tetragonal Rh₄Pu₂Li₃ (I4/mmm)
functional: r²SCAN
calculated energy band gap: 0.00 eV

SrZn2O3 (Immm)
functional: DD-r2SCANH with spin-orbit coupling
calculated energy band gap: 4.00 eV